Sn4Pb4S2TeSe5 in Pm by PET-MAD-S 1.6 (machine-learned potential) -> volume 28.9 Å³/atom